## BaCu2O4 (Fmmm)
DFT-r2SCAN results
theoretical density: 4.98 g/cm^3
energy relative to the most stable decomposition products: 5 meV/atom
cohesive energy: 4.47 eV atom⁻¹

## BiCdO2I (P4mm)
r2SCAN+rVV10 results
theoretical density: 7.02 g/cm^3
energy relative to the most stable decomposition products: 20 meV/atom
cohesive energy: 3.38 eV atom⁻¹

## CaV2O4 (P2_1/c)
r2SCAN+U results
theoretical density: 4.61 g/cm^3
energy relative to the most stable decomposition products: -73 meV/atom

## ThVS3 (Pnma)
DFT-r2SCAN results
theoretical density: 6.15 g/cm^3
energy relative to the most stable decomposition products: 2 meV/atom
cohesive energy: 5.81 eV atom⁻¹

## Ra2MgMoO6 (Fm-3m)
r2SCAN+rVV10 results
theoretical density: 8.07 g/cm^3
energy relative to the most stable decomposition products: -45 meV/atom
cohesive energy: 5.69 eV atom⁻¹

## Ba2TaO3(BO3) (P2_1)
DFT-r2SCAN results
theoretical density: 6.26 g/cm^3
energy relative to the most stable decomposition products: 13 meV/atom
cohesive energy: 6.68 eV atom⁻¹

## Li4AgI5 (I-4)
DFT-PBE results
theoretical density: 3.77 g/cm^3
energy relative to the most stable decomposition products: 1 meV/atom
cohesive energy: 2.60 eV atom⁻¹

## Pb3InTe4 (Fm-3m)
r2SCAN+rVV10 results
theoretical density: 7.75 g/cm^3
energy relative to the most stable decomposition products: 33 meV/atom
cohesive energy: 3.19 eV atom⁻¹

## Ba3Tc3As2O12 (P31m)
DFT-r2SCAN results
theoretical density: 6.02 g/cm^3
energy relative to the most stable decomposition products: 131 meV/atom
cohesive energy: 5.27 eV atom⁻¹

## rhodium oxyhydroxide (Pmn2_1)
optB86b-vdW results
theoretical density: 6.83 g/cm^3
energy relative to the most stable decomposition products: -45 meV/atom

## Sc6AmO12 (R-3)
DFT-r2SCAN results
theoretical density: 5.23 g/cm^3
energy relative to the most stable decomposition products: 61 meV/atom
cohesive energy: 6.66 eV atom⁻¹

## TiTa2Os4RhB2 (P4/mbm)
DFT-PBE results
theoretical density: 16.13 g/cm^3
cohesive energy: 7.86 eV atom⁻¹
N(EF): 0.23 per eV per atom

## CuInTeS (I2_12_12_1)
r2SCAN+rVV10 results
theoretical density: 5.58 g/cm^3
energy relative to the most stable decomposition products: 47 meV/atom
cohesive energy: 3.53 eV atom⁻¹

## ZrFeSi (Pnma)
DFT-r2SCAN results
theoretical density: 6.29 g/cm^3
energy relative to the most stable decomposition products: -41 meV/atom
cohesive energy: 5.71 eV atom⁻¹
N(EF): 0.251 per eV per atom

## NbTeI3 (P2/c)
r2SCAN+D4 results
theoretical density: 5.45 g/cm^3
energy relative to the most stable decomposition products: -19 meV/atom

## TlSe-type thallium indium disulfide (I4/mcm)
DFT-r2SCAN results
theoretical density: 6.09 g/cm^3
energy relative to the most stable decomposition products: 18 meV/atom
cohesive energy: 3.28 eV atom⁻¹

## Rb2MnF5 (Cmc2_1)
r2SCAN+U results
theoretical density: 3.49 g/cm^3
energy relative to the most stable decomposition products: 25 meV/atom

## EuMgHF3 (Cmc2_1)
DFT-r2SCAN results
theoretical density: 5.01 g/cm^3
energy relative to the most stable decomposition products: 45 meV/atom
cohesive energy: 4.54 eV atom⁻¹

## BaTeS3 (Pnma)
DFT-PBE results
theoretical density: 4.11 g/cm^3
energy relative to the most stable decomposition products: -37 meV/atom
cohesive energy: 3.61 eV atom⁻¹

## Na3RhF6 (Fddd)
DFT-r2SCAN results
theoretical density: 3.56 g/cm^3
cohesive energy: 3.88 eV atom⁻¹

## CrPSe3 (P-1)
r2SCAN+rVV10 results
theoretical density: 4.79 g/cm^3
energy relative to the most stable decomposition products: 24 meV/atom
cohesive energy: 3.53 eV atom⁻¹

## Ag4MoO4 (P-4m2), spin polarization neglected
DFT-r2SCAN results
theoretical density: 6.33 g/cm^3
cohesive energy: 4.13 eV atom⁻¹
N(EF): 0.035 per eV per atom

## TaV2C2 (P63/mmc)
DFT-r2SCAN results
theoretical density: 9.21 g/cm^3
cohesive energy: 7.05 eV atom⁻¹
N(EF): 0.659 per eV per atom

## BaCaP2Se6 (P2_1)
r2SCAN+rVV10 results
theoretical density: 4.42 g/cm^3
energy relative to the most stable decomposition products: 10 meV/atom
cohesive energy: 3.90 eV atom⁻¹